Computed values

crystal  symmetry  case  theory  remark  result
(0001)-oriented wurtzite-phase ZnO, surface-hydroxylated to 5.6 bridging OH groups/nm²  -  surface Zn atom (bonded to 4 O; 1.2 Å below the adsorbate-free surface's top heavy atom; one of 5 alike) beside reacted SiHMe3 (split into C3H9Si (on O) and H (on Zn)), coverage 0.92 × 10¹⁴ cm⁻²  r2SCAN on r2SCAN+rVV10 geometries  the slab has an unscreened polarization field; other products may be lower  ground-state q$_{Bader}$(Zn) 1.29 e; q$_{Bader}$(Zn) with the core hole (hole charge included) 1.86 e; difference between the highest and lowest initial-state Zn 2p3/2 shifts of like atoms 0.51 eV
hexagonal TaB$_2$ (tantalum diboride)  No. 191  Zn dopant on a B site  DFT (r2SCAN)  -  net Bader charge of zinc -0.52 e; Zn site moment, m(Zn) 0 Bohr magnetons; relaxation volume 9.6 Å3; closest Zn-B contact 1.95 Å
α-cristobalite SiO2(101) with 4.9 single silanols per nm²  -  Zn atom (in CH2Zn; bonded to C, and to O of the surface) of the adsorbed product of the step O-ZnMe* + H → O-Zn(CH2)* + H2 (earlier: ZnMe2 binds at O-H and loses Me as CH4), coverage 0.61 per nm²  r2SCAN on r2SCAN+rVV10 geometries  the product may have lower forms  ground-state q$_{Bader}$(Zn) 1.06 e; q$_{Bader}$(Zn) with the core hole (hole charge included) 1.66 e; core-hole-induced increase in the adsorbate's Bader electron count (overestimates CT) 0.21
cubic Ir (iridium)  No. 225  (111) cleavage through a layer of substitutional Zn on Ir sites, Zn coverage 3.91 atoms nm⁻² or 1 per 4 primitive 1×1 cells, no net cell charge, cleavage through a 2.22 Å interlayer gap, Zn on the relaxed free surface after separation  DFT (r2SCAN)  -  net Bader charge of zinc 0.63 e; closest Zn-Ir contact 2.732 Å; height h_Zn above the highest host surface atom 0.28 Å
cubic Ag (elemental silver)  No. 225  Zn substituting for Ag at the (111) coherent twin boundary  r2SCAN (VASP)  -  Bader charge on Zn at the site closest to the fault plane 0.3 e; minimum Zn–Ag separation for the site nearest the fault plane 2.876 Å; Zn off-site displacement (site nearest the fault plane) 0.00 Å; net atomic charge of Zn from Bader analysis, far from the fault 0.3 e; d$_{min}$(Zn–Ag) far from the fault 2.874 Å; Zn off-site displacement (far from the fault plane) 0.00 Å
V2N  P-31m  Zn migration by the vacancy mechanism, on V's site, paired with a vacancy of V  DFT (r2SCAN)  a structure wasn't relaxed in its final electronic state  QTAIM charge of Zn in the ground-state configuration 0.45 e; magnetic moment of Zn in the lowest-energy state 0 Bohr magnetons; ΔV$_{rel}$ (ground state) -1.3 Å3; shortest Zn-N distance in the lowest-energy state 2.07 Å; shortest Zn-V distance in the lowest-energy state 2.68 Å